Simulation summary

rev-vdW-DF2 predicts that SnGe4Te5 (R3m) has a lattice constant a of 4.263 Å and a lattice constant c of 54.33 Å.

SevenNet-l3i5 (machine-learned potential) gives the TaSiC2 (11-20) surface (P63mc) (film thickness 4.8 Å) a surface energy of 1.61 J/m².

PBE gives the (010) surface of In2GaAlAs4 (Cm) (6.3 Å film) an ionization potential of 5.05 eV.

PBEsol predicts that GeSi2N4 (P21/m) has a hole mass (harmonic mean over directions) of 1.110 m_e.

PBE predicts that the (11-20) surface of Cd3Hg2S3Se2 (R3m) (4.3 Å film) has a surface energy of 0.18 J/m².

PBEsol gives the (010) surface of ZrTiSi4 (Amm2) (7.2 Å film) a surface energy of 2.14 J/m².

PBE+D4 predicts that the Ga4AlAs5 (100) surface (I-4) (film thickness 18.0 Å) has an electron affinity of 4.00 eV.

optB88-vdW gives a two-dimensional structure of rhombohedral chromium trichloride (1L) an ionization potential of 6.84 eV.

SevenNet-0 (machine-learned potential) gives the fcc cobalt metal (001) surface (film thickness 5.2 Å) a surface energy of 2.50 J/m². Experiment gives Co (Fm-3m) a mean surface energy of 2.282 J/m² (high temperature, near melting point).

PBEsol+D3(BJ) predicts that the dhcp aluminium (0001) surface (film thickness 7.1 Å) has a surface energy of 1.36 J/m². Experimentally, Al (Fm-3m) has a mean surface energy of 1.12 J/m².

PET-OMat-S (machine-learned potential) gives Mn on the Ni site (Mn_Ni) in CaF2-type nickel disilicide (on 1 of 8 sublattice sites) a substitution energy of -0.03 eV.

PBE gives HfVO4 (F222) (remark: doubtful) a density of states within about 0.4 eV of the Fermi level of 0.432 states/eV per atom and a spin polarisation near the Fermi level of 95.86 %.